Computed values

HSE06//r2SCAN+rVV10 predicts that a single Co adatom on 4H-SiC(0001), with one H on each top Si atom (remark: the same calculation in r2SCAN+rVV10 missed its lab check on barriers) has a lowest hopping diffusion barrier of 0.656 eV.